DFT results

1. orthorhombic Mg3MnO4 in #65, start: HSE06: spin-polarised G0W0@HSE06 separation between the conduction band edge and the lowest unoccupied d level in G₀W₀ starting from HSE06 2.01 eV
2. monoclinic MgFe2O3 in #15, start: HSE06: spin-polarised G0W0@HSE06 separation between the conduction band edge and the lowest unoccupied d level in G₀W₀ starting from HSE06 0.75 eV
3. triclinic TcB6O12 in #2, start: HSE06: spin-polarised G0W0@HSE06 separation between the conduction band edge and the lowest unoccupied d level in G₀W₀ starting from HSE06 0.00 eV
4. rhombohedral SrCe2O4 in #166, start: HSE06: spin-polarised G0W0@HSE06 separation between the conduction band edge and the lowest unoccupied d level in G₀W₀ starting from HSE06 0.00 eV